First-principles data

| crystal | symmetry | theory | average energy of a set of vacancies [eV] |
|---|---|---|---|
| HfCuSi | I4/mmm | r2SCAN | 2.47 |
| Ni4 Si4 U3 | Immm | r2SCAN | 2.07 |
| cerium diantimonide | Cmce | r2SCAN+rVV10 | 1.68 |
| MnFe5Al4 | Pmmm | r2SCAN | 1.60 |
| Re1 Sc3 Si3 | P21/c | r2SCAN | 2.24 |
| In2 La1 Ru1 | Cmcm | r2SCAN | 1.55 |
| Ge4 Ho3 Si1 | P-62c | r2SCAN | 1.26 |
| Ba1 Bi2 Pt2 | P21/m | r2SCAN | 0.76 |
| Re2 Si1 | I4/mmm | r2SCAN | 1.92 |
| Pd1 Ti6 Zn1 | Pm-3 | r2SCAN | 2.30 |
| Mn1 Ta1 | Pm-3m | PBEsol | 2.43 |
| Co17 Zr2 | R-3m | r2SCAN | 1.51 |
| Al5 Cu24 | I-43m | r2SCAN | 0.43 |
| Ir3 Ni5 | Cmmm | r2SCAN | 1.45 |
| Al3 Cu1 Dy2 | R-3m | r2SCAN | 1.72 |
| Y5HfRh6 | Immm | r2SCAN | 1.10 |